{"formula": "MgNiCo₅O₁₂", "sg": "#1", "xc": "r2SCAN+U+rVV10", "electron mass within layers [m_e]": 8.7, "electron density of states mass [m_e]": 9.4, "effective density of conduction states at 300 K [per cm³]": 7.2e+20, "distance to the next conduction band of its spin [eV]": 0.09, "hole mass [m_e]": 6.2, "hole mass within layers [m_e]": 4.3}
{"formula": "Ge₃AsP₂", "sg": "#12", "xc": "r2SCAN+rVV10", "electron mass within layers [m_e]": 0.35, "electron density of states mass [m_e]": 1.0, "effective density of conduction states at 300 K [per cm³]": 2.6e+19, "distance to the next conduction band [eV]": 0.19, "hole mass [m_e]": 0.42, "hole mass within layers [m_e]": 0.79}
{"formula": "USn₂Cl₈", "sg": "#12", "xc": "r2SCAN+rVV10", "electron mass within layers [m_e]": 3.6, "electron density of states mass [m_e]": 6.8, "effective density of conduction states at 300 K [per cm³]": 4.5e+20, "distance to the next conduction band of its spin [eV]": 0.00, "hole mass [m_e]": 9.0, "hole mass within layers [m_e]": 6.0}
{"formula": "NaAsF₄", "sg": "#14", "xc": "r2SCAN+rVV10", "electron mass within layers [m_e]": 2.3, "electron density of states mass [m_e]": 5.2, "effective density of conduction states at 300 K [per cm³]": 3e+20, "distance to the next conduction band [eV]": 0.00, "hole mass [m_e]": 4.6, "hole mass within layers [m_e]": 4.4}